## RhLa in Cmcm
DFT (r2SCAN) results
formation energy per atom: -0.77 eV per atom
measured: formation enthalpy = -113 kJ/mol (298 K, high temperature calorimetry)

## LaAsS in Pnma
DFT (r2SCAN) results
formation energy per atom: -1.91 eV per atom

## HgGa2S4 in I-4, (110) surface
HSE06, as a correction to r2SCAN+rVV10 results
remark: a learned potential puts a cut that couldn't be used 0.12 J/m² lower
HSE06 ionisation potential (IP): 7.55 eV
electron affinity χ calculated with HSE06: 4.76 eV

## Ti2MnO6 in Pnnm, (100) face
r2SCAN+U results
energy of adsorption of H2O at a metal or metalloid ion site: -1.14 eV
energy of adsorption of NH3 at a metal or metalloid ion site: -1.29 eV
E_ads(H2O) − E_ads(NH3) on a metal or metalloid ion: 0.15 eV

## WHfLi2O6 in R3, point defect V(O)^×, O-rich
r2SCAN+U results
formation energy E_f: 5.84 eV

## HgNa8Te4 in P4/mmm
hybrid DFT (HSE06) results
theoretical minimum direct band gap: 1.53 eV

## AlGa2P3 in P3m1, (11-20) face
DFT (r2SCAN) results
E_vac − E_VBM: 5.67 eV

## Ca2C3 in C2/m
DFT (r2SCAN) results
modulus of rigidity: 45 GPa
Young's modulus E: 114 GPa

## Ag3LiF2 in P-3m1
DFT (r2SCAN) results
magnetization M: 0.00 μ_B/atom

## Nb12Sn7O44 in P-1, (100) face
DFT (r2SCAN) results
surface energy: 1.13 J m-2

## rock salt ThC
r2SCAN+rVV10 results
magnetization M: 0.00 μ_B/atom

## Al2HgLi2S5 in C2
hybrid DFT (HSE06) results
theoretical band gap: 3.64 eV